Calculated properties

Compound  Case  Theory  Remark  Result
gas-phase protolysis ScCp2Cl + CH3OH → Sc(CH3O)CpCl + CpH  -  transition-state theory with Eckart tunneling on ωB97M-V//ωB97X-D3(BJ)  this method missed its lab check on rates  log₁₀ reaction probability per collision (100 °C, high-pressure limit) -10.5; log₁₀ reaction probability per collision (200 °C, high-pressure limit) -9.5; log₁₀ reaction probability per collision (300 °C, high-pressure limit) -8.9; log₁₀ reaction probability per collision (400 °C, high-pressure limit) -8.4
gas-phase protolysis Ni(CH2CHCH2)Cp + CH3CH2OH → Ni(CH2CHCH2)(CH3CH2O) + CpH  -  transition-state theory with Eckart tunneling on ωB97M-V//ωB97X-D3(BJ)  this method missed its lab check on rates  log₁₀ reaction probability per collision (100 °C, high-pressure limit) -17.9; log₁₀ reaction probability per collision (200 °C, high-pressure limit) -14.9; log₁₀ reaction probability per collision (300 °C, high-pressure limit) -13.2; log₁₀ reaction probability per collision (400 °C, high-pressure limit) -12.0
abstraction Al(CH$_{3}$)$_{2}$Cl(g) + Br(g) → Al(CH$_{2}$)(CH$_{3}$)Cl(g) + HBr(g)  -  transition-state theory with Eckart tunneling on ωB97M-V//ωB97X-D3(BJ)  the pair may be trapped as a complex  log₁₀ reaction probability per collision (100 °C, high-pressure limit) -8.2; log₁₀ reaction probability per collision (200 °C, high-pressure limit) -6.9; log₁₀ reaction probability per collision (300 °C, high-pressure limit) -6.0; log₁₀ reaction probability per collision (400 °C, high-pressure limit) -5.4
homogeneous gas-phase conversion of NbBr$_{5}$ to Nb(N(CH$_{3}$)$_{2}$)Br$_{4}$ by ligand exchange with Al(N(CH$_{3}$)$_{2}$)3 releasing Al(N(CH$_{3}$)$_{2}$)2Br  -  transition-state theory with Eckart tunneling on ωB97M-V//ωB97X-D3(BJ)  not checked against measurements; in ωB97M-V at 300 °C it's limited by collisions, so only an upper bound; overstated, as the saddle lies below the reactants  log₁₀ reaction probability per collision (100 °C, high-pressure limit) 0.0; log₁₀ reaction probability per collision (200 °C, high-pressure limit) 0.0; log₁₀ reaction probability per collision (300 °C, high-pressure limit) 0.0; log₁₀ reaction probability per collision (400 °C, high-pressure limit) -0.1
gas-phase protolysis Pt(MeCp)(CH3)3 + PH3 → Pt(MeCp)(CH3)2(PH2) + CH4  -  transition-state theory with Eckart tunneling on ωB97M-V//ωB97X-D3(BJ)  this method missed its lab check on rates  log₁₀ reaction probability per collision (100 °C, high-pressure limit) -28.6; log₁₀ reaction probability per collision (200 °C, high-pressure limit) -23.6; log₁₀ reaction probability per collision (300 °C, high-pressure limit) -20.2; log₁₀ reaction probability per collision (400 °C, high-pressure limit) -17.8
the gas-phase oxidative addition Ir(Me-amd)(CO) + CH3OH → IrH(Me-amd)(CH3O)(CO)  Me-amd: N,N'-dimethylacetamidinate  transition-state theory with Eckart tunneling on ωB97M-V//ωB97X-D3(BJ)  this method missed its lab check on rates; overstated, as the saddle lies below the reactants; may be far slower at low pressure  log₁₀ reaction probability per collision (100 °C, high-pressure limit) -0.6; log₁₀ reaction probability per collision (200 °C, high-pressure limit) -1.6; log₁₀ reaction probability per collision (300 °C, high-pressure limit) -2.4; log₁₀ reaction probability per collision (400 °C, high-pressure limit) -2.8
protonolysis reaction SiH(CH$_{3}$)$_{3}$(g) + CH$_{3}$CH$_{2}$OH(g) → Si(CH$_{3}$)$_{3}$(OCH$_{2}$CH$_{3}$)(g) + H$_{2}$(g)  -  transition-state theory with Eckart tunneling on ωB97M-V//ωB97X-D3(BJ)  this method missed its lab check on rates  log₁₀ reaction probability per collision (100 °C, high-pressure limit) -24.5; log₁₀ reaction probability per collision (200 °C, high-pressure limit) -20.5; log₁₀ reaction probability per collision (300 °C, high-pressure limit) -17.9; log₁₀ reaction probability per collision (400 °C, high-pressure limit) -16.0
gas-phase abstraction Co(N,N,N',N'-tetramethylethylenediamine)Cl$_{2}$ + NH$_{2}$ → Co(CH$_{3}$N(CH$_{3}$)CH$_{2}$CHN(CH$_{3}$)CH$_{3}$)Cl$_{2}$ + NH$_{3}$  tmeda: tetramethylethylenediamine  transition-state theory with Eckart tunneling on ωB97M-V//ωB97X-D3(BJ)  not checked against measurements; spin-contaminated  log₁₀ reaction probability per collision (100 °C, high-pressure limit) -5.3; log₁₀ reaction probability per collision (200 °C, high-pressure limit) -5.2; log₁₀ reaction probability per collision (300 °C, high-pressure limit) -5.1; log₁₀ reaction probability per collision (400 °C, high-pressure limit) -5.0
gas-phase ligand exchange Rh(EtCp)(CO)2 + AlH3 → RhH(CO)2 + AlH2(EtCp)  -  transition-state theory with Eckart tunneling on ωB97M-V//ωB97X-D3(BJ)  not checked against measurements  log₁₀ reaction probability per collision (100 °C, high-pressure limit) -9.7; log₁₀ reaction probability per collision (200 °C, high-pressure limit) -7.2; log₁₀ reaction probability per collision (300 °C, high-pressure limit) -6.5; log₁₀ reaction probability per collision (400 °C, high-pressure limit) -6.2
protonolysis reaction WH(O)Cl$_{3}$(g) + H$_{2}$(g) → WH$_{2}$(O)Cl$_{2}$(g) + HCl(g)  -  transition-state theory with Eckart tunneling on ωB97M-V//ωB97X-D3(BJ) (ωB97X-V for some structures)  this method missed its lab check on rates  log₁₀ reaction probability per collision (100 °C, high-pressure limit) -19.6; log₁₀ reaction probability per collision (200 °C, high-pressure limit) -16.2; log₁₀ reaction probability per collision (300 °C, high-pressure limit) -14.0; log₁₀ reaction probability per collision (400 °C, high-pressure limit) -12.4
addition W((CH$_{3}$)$_{3}$CN)2(N(CH$_{3}$)$_{2}$)2(g) + H$_{2}$O(g) → W((CH$_{3}$)$_{3}$CNH)((CH$_{3}$)$_{3}$CN)(N(CH$_{3}$)$_{2}$)2(OH)(g)  -  transition-state theory with Eckart tunneling on ωB97M-V//ωB97X-D3(BJ)  not checked against measurements; may be far slower at low pressure  log₁₀ reaction probability per collision (100 °C, high-pressure limit) -10.1; log₁₀ reaction probability per collision (200 °C, high-pressure limit) -9.2; log₁₀ reaction probability per collision (300 °C, high-pressure limit) -8.6; log₁₀ reaction probability per collision (400 °C, high-pressure limit) -8.0
gas-phase protolysis Mo(N(CH3)2)4 + (CH3)2NNH2 → Mo(CH3N(CH3)NH)(N(CH3)2)3 + HN(CH3)2  -  transition-state theory with Eckart tunneling on ωB97M-V//ωB97X-D3(BJ)  this method missed its lab check on rates; part of the path wasn't followed, so the barrier may be higher  log₁₀ reaction probability per collision (100 °C, high-pressure limit) -14.9; log₁₀ reaction probability per collision (200 °C, high-pressure limit) -13.2; log₁₀ reaction probability per collision (300 °C, high-pressure limit) -12.1; log₁₀ reaction probability per collision (400 °C, high-pressure limit) -11.2
gas-phase formation of Si(CH$_{2}$CH$_{3}$)$_{3}$(CH$_{3}$) and Zn(C$_{2}$H$_{5}$)(CH$_{3}$) from Si(CH$_{2}$CH$_{3}$)$_{2}$(CH$_{3}$)$_{2}$ and Zn(C$_{2}$H$_{5}$)$_{2}$ via ligand exchange  -  transition-state theory with Eckart tunneling on ωB97M-V//ωB97X-D3(BJ)  not checked against measurements  log₁₀ reaction probability per collision (100 °C, high-pressure limit) -37.5; log₁₀ reaction probability per collision (200 °C, high-pressure limit) -31.1; log₁₀ reaction probability per collision (300 °C, high-pressure limit) -27.0; log₁₀ reaction probability per collision (400 °C, high-pressure limit) -24.0
protonolysis reaction Si(CH$_{3}$)(OH)$_{3}$(g) + H$_{2}$O(g) → Si(OH)$_{4}$(g) + CH$_{4}$(g)  -  transition-state theory with Eckart tunneling on ωB97M-V//ωB97X-D3(BJ)  this method missed its lab check on rates  log₁₀ reaction probability per collision (100 °C, high-pressure limit) -27.6; log₁₀ reaction probability per collision (200 °C, high-pressure limit) -23.1; log₁₀ reaction probability per collision (300 °C, high-pressure limit) -20.2; log₁₀ reaction probability per collision (400 °C, high-pressure limit) -18.1
protonolysis reaction Ni(CH$_{2}$CHCH$_{2}$)$_{2}$(g) + PH$_{3}$(g) → Ni(CH$_{2}$CHCH$_{2}$)(PH$_{2}$)(g) + CH$_{3}$CHCH$_{2}$(g)  -  transition-state theory with Eckart tunneling on ωB97M-V//ωB97X-D3(BJ)  this method missed its lab check on rates  log₁₀ reaction probability per collision (100 °C, high-pressure limit) -17.8; log₁₀ reaction probability per collision (200 °C, high-pressure limit) -14.9; log₁₀ reaction probability per collision (300 °C, high-pressure limit) -13.0; log₁₀ reaction probability per collision (400 °C, high-pressure limit) -11.6
gas-phase abstraction Ru(acac)3 + H → Ru(CH3C(O)CHC(CH2)O)(acac)2 + H2  acac: acetylacetonate  transition-state theory with Eckart tunneling on ωB97M-V//ωB97X-D3(BJ)  not checked against measurements  log₁₀ reaction probability per collision (100 °C, high-pressure limit) -6.2; log₁₀ reaction probability per collision (200 °C, high-pressure limit) -5.5; log₁₀ reaction probability per collision (300 °C, high-pressure limit) -4.9; log₁₀ reaction probability per collision (400 °C, high-pressure limit) -4.5
gas-phase oxygen atom transfer (OAT) reaction of RuCl2(CO)2 with N2O forming RuOCl2(CO)2 and N2  -  transition-state theory with Eckart tunneling on ωB97M-V//ωB97X-D3(BJ)  this method missed its lab check on rates; a far lower saddle may exist  log₁₀ reaction probability per collision (100 °C, high-pressure limit) -17.0; log₁₀ reaction probability per collision (200 °C, high-pressure limit) -14.2; log₁₀ reaction probability per collision (300 °C, high-pressure limit) -12.4; log₁₀ reaction probability per collision (400 °C, high-pressure limit) -11.0
the gas-phase abstraction Rh(EtCp)(cod) + H → Rh(cyclo[C(CHCH3)CHCHCHCH])(cod) + H2  cod: 1,5-cyclooctadiene  transition-state theory with Eckart tunneling on ωB97M-V//ωB97X-D3(BJ)  not checked against measurements  log₁₀ reaction probability per collision (100 °C, high-pressure limit) -4.4; log₁₀ reaction probability per collision (200 °C, high-pressure limit) -4.0; log₁₀ reaction probability per collision (300 °C, high-pressure limit) -3.7; log₁₀ reaction probability per collision (400 °C, high-pressure limit) -3.4
gas-phase ligand exchange Cu(dmap)2 + SiH(CH3)3 → CuH(dmap) + Si(CH3)3(OCH(CH2N(CH3)2)(CH3))  dmap: 1-dimethylamino-2-propoxide  transition-state theory with Eckart tunneling on ωB97M-V//ωB97X-D3(BJ)  not checked against measurements  log₁₀ reaction probability per collision (100 °C, high-pressure limit) -12.7; log₁₀ reaction probability per collision (200 °C, high-pressure limit) -11.5; log₁₀ reaction probability per collision (300 °C, high-pressure limit) -10.6; log₁₀ reaction probability per collision (400 °C, high-pressure limit) -10.0
the gas-phase protolysis Sn(CH3)3F + HF → Sn(CH3)2F2 + CH4  -  transition-state theory with Eckart tunneling on ωB97M-V//ωB97X-D3(BJ)  this method missed its lab check on rates  log₁₀ reaction probability per collision (100 °C, high-pressure limit) -13.8; log₁₀ reaction probability per collision (200 °C, high-pressure limit) -11.8; log₁₀ reaction probability per collision (300 °C, high-pressure limit) -10.4; log₁₀ reaction probability per collision (400 °C, high-pressure limit) -9.4
the gas-phase ligand exchange SiBr4 + GeH4 → SiHBr3 + GeH3Br  -  transition-state theory with Eckart tunneling on ωB97M-V//ωB97X-D3(BJ)  not checked against measurements  log₁₀ reaction probability per collision (100 °C, high-pressure limit) -30.9; log₁₀ reaction probability per collision (200 °C, high-pressure limit) -25.1; log₁₀ reaction probability per collision (300 °C, high-pressure limit) -21.4; log₁₀ reaction probability per collision (400 °C, high-pressure limit) -18.7
gas-phase formation of GeH$_{4}$ and BH$_{2}$Cl from GeH$_{3}$Cl and BH$_{3}$ via ligand exchange  -  transition-state theory with Eckart tunneling on ωB97M-V//ωB97X-D3(BJ)  not checked against measurements  log₁₀ reaction probability per collision (100 °C, high-pressure limit) -9.8; log₁₀ reaction probability per collision (200 °C, high-pressure limit) -8.5; log₁₀ reaction probability per collision (300 °C, high-pressure limit) -7.6; log₁₀ reaction probability per collision (400 °C, high-pressure limit) -7.0
gas-phase reaction MoH2Cp2 + SiH(NH2)3 → MoH3Cp + Si(NH2)3(cyclo[CHCHCHCHCH])  second reactant: a molecular model of a hydride on nitride; surface modeled: silicon nitride  transition-state theory with Eckart tunneling on ωB97M-V//ωB97X-D3(BJ)  not checked against measurements; another of the model's groups binds in the highest saddle, which may lie too low; needs a change of spin, so may be far slower  log10 per-collision reaction probability (singlet PES, HPL, 100 °C) -38.1; log10 per-collision reaction probability (singlet PES, HPL, 200 °C) -30.2; log10 per-collision reaction probability (singlet PES, HPL, 300 °C) -26.0; log10 per-collision reaction probability (singlet PES, HPL, 400 °C) -23.1
protonolysis reaction BBr$_{2}$OCH$_{3}$(g) + CH$_{3}$OH(g) → BBr(OCH$_{3}$)$_{2}$(g) + HBr(g)  -  transition-state theory with Eckart tunneling on ωB97M-V//ωB97X-D3(BJ)  this method missed its lab check on rates  log₁₀ reaction probability per collision (100 °C, high-pressure limit) -6.2; log₁₀ reaction probability per collision (200 °C, high-pressure limit) -6.1; log₁₀ reaction probability per collision (300 °C, high-pressure limit) -6.0; log₁₀ reaction probability per collision (400 °C, high-pressure limit) -6.0
gas-phase abstraction by O from the copper amidinate Cu(iPr-amd), yielding Cu(CH$_{3}$CH(CH$_{2}$)NC(CH$_{3}$)NCH(CH$_{3}$)CH$_{3}$) and OH  iPr-amd: N,N'-diisopropylacetamidinate  transition-state theory with Eckart tunneling on ωB97M-V//ωB97X-D3(BJ)  not checked against measurements; in ωB97M-V at 300 °C it's limited by collisions, so only an upper bound; overstated, as the saddle lies below the reactants; the pair may be trapped as a complex  log₁₀ reaction probability per collision (100 °C, high-pressure limit) 0.0; log₁₀ reaction probability per collision (200 °C, high-pressure limit) 0.0; log₁₀ reaction probability per collision (300 °C, high-pressure limit) 0.0; log₁₀ reaction probability per collision (400 °C, high-pressure limit) 0.0
gas-phase abstraction Cu(iPr-amd) + CH$_{3}$ → Cu(CH$_{3}$CH(CH$_{3}$)NC(CH$_{3}$)NC(CH$_{3}$)CH$_{3}$) + CH$_{4}$  iPr-amd: N,N'-diisopropylacetamidinate  transition-state theory with Eckart tunneling on ωB97M-V//ωB97X-D3(BJ)  not checked against measurements; overstated, as the saddle lies below the reactants  log₁₀ reaction probability per collision (100 °C, high-pressure limit) -0.8; log₁₀ reaction probability per collision (200 °C, high-pressure limit) -1.4; log₁₀ reaction probability per collision (300 °C, high-pressure limit) -1.9; log₁₀ reaction probability per collision (400 °C, high-pressure limit) -2.1
gas-phase formation of VO(C$_{2}$H$_{5}$)Cl$_{2}$ and Al(C$_{2}$H$_{5}$)$_{2}$Cl from VOCl$_{3}$ and Al(C$_{2}$H$_{5}$)$_{3}$ via ligand exchange  -  transition-state theory with Eckart tunneling on ωB97M-V//ωB97X-D3(BJ)  not checked against measurements; a lower saddle may exist; one step's saddle wasn't found in DFT; overstated, as the saddle lies below the reactants  log₁₀ reaction probability per collision (100 °C, high-pressure limit) -5.1; log₁₀ reaction probability per collision (200 °C, high-pressure limit) -5.4; log₁₀ reaction probability per collision (300 °C, high-pressure limit) -5.6; log₁₀ reaction probability per collision (400 °C, high-pressure limit) -5.7
protonolysis reaction SiH$_{2}$Cl$_{2}$(g) + CH$_{3}$CH$_{2}$OH(g) → SiHCl$_{2}$OCH$_{2}$CH$_{3}$(g) + H$_{2}$(g)  -  transition-state theory with Eckart tunneling on ωB97M-V//ωB97X-D3(BJ)  this method missed its lab check on rates  log₁₀ reaction probability per collision (100 °C, high-pressure limit) -19.8; log₁₀ reaction probability per collision (200 °C, high-pressure limit) -17.0; log₁₀ reaction probability per collision (300 °C, high-pressure limit) -15.0; log₁₀ reaction probability per collision (400 °C, high-pressure limit) -13.6
protonolysis reaction SiI(CH$_{3}$)$_{3}$(g) + HI(g) → SiI$_{2}$(CH$_{3}$)$_{2}$(g) + CH$_{4}$(g)  -  transition-state theory with Eckart tunneling on ωB97M-V//ωB97X-D3(BJ)  this method missed its lab check on rates  log₁₀ reaction probability per collision (100 °C, high-pressure limit) -25.7; log₁₀ reaction probability per collision (200 °C, high-pressure limit) -21.2; log₁₀ reaction probability per collision (300 °C, high-pressure limit) -18.2; log₁₀ reaction probability per collision (400 °C, high-pressure limit) -16.1
formation of RuHCl4I from RuCl4 and HI by gas-phase oxidative addition  -  transition-state theory with Eckart tunneling on ωB97M-V//ωB97X-D3(BJ)  this method missed its lab check on rates; a ground state's spin is unsure; spin-contaminated; needs a change of spin, so may be far slower; a far lower saddle may exist; may be far slower at low pressure; a path in another spin may be far faster  log10 of the fraction of collisions that react via the triplet pathway at 100 °C in the high-pressure limit -23.1; log10 of the fraction of collisions that react via the triplet pathway at 200 °C in the high-pressure limit -18.8; log10 of the fraction of collisions that react via the triplet pathway at 300 °C in the high-pressure limit -16.0; log10 of the fraction of collisions that react via the triplet pathway at 400 °C in the high-pressure limit -13.9
the gas-phase ligand exchange WOCl4 + In(CH3)3 → WO(CH3)Cl3 + In(CH3)2Cl  -  transition-state theory with Eckart tunneling on ωB97M-V//ωB97X-D3(BJ)  not checked against measurements; overstated, as the saddle lies below the reactants  log₁₀ reaction probability per collision (100 °C, high-pressure limit) -4.1; log₁₀ reaction probability per collision (200 °C, high-pressure limit) -4.6; log₁₀ reaction probability per collision (300 °C, high-pressure limit) -5.0; log₁₀ reaction probability per collision (400 °C, high-pressure limit) -5.2
the gas-phase abstraction Zn(CH3)2 + Cl → Zn(CH2)(CH3) + HCl  -  transition-state theory with Eckart tunneling on ωB97M-V//ωB97X-D3(BJ)  overstated, as the saddle lies below the reactants; the pair may be trapped as a complex  log₁₀ reaction probability per collision (100 °C, high-pressure limit) -0.1; log₁₀ reaction probability per collision (200 °C, high-pressure limit) -0.2; log₁₀ reaction probability per collision (300 °C, high-pressure limit) -0.3; log₁₀ reaction probability per collision (400 °C, high-pressure limit) -0.4